DFT results

ClErS (Pmmn) | HSE03 | total magnetic moment per atom 1.0 μB/atom